First-principles data

Compound & Symmetry & Case & Functional & Result \\
\hline
In$_2$GaAlSe$_6$ & C2/c & - & hybrid DFT (HSE06) & theoretical energy gap 1.47 eV \\
B$_5$N$_3$P$_2$ & R3m & - & GFN1-xTB (tight binding) & theoretical largest gap near E$_F$ 1.666 eV; theoretical electronic gap between occupied and empty levels 1.666 eV \\
Ti$_5$InBi$_2$ & C2/c & neutral indium antisite on the bismuth site, simulation box of 32 atoms & DFT (r2SCAN) & mean radial shift ⟨Δr⟩ of the defect's first neighbours (negative if inward) -0.042 Å; maximum displacement of a host atom from its unrelaxed position 0.068 Å \\
PtSi & - & thin film exposing the (101) face, about 8 Å thick, with palladium in place of the outermost platinum & DFT-PBEsol & density of states within about 0.2 eV of the Fermi energy 0.469 states/eV per atom \\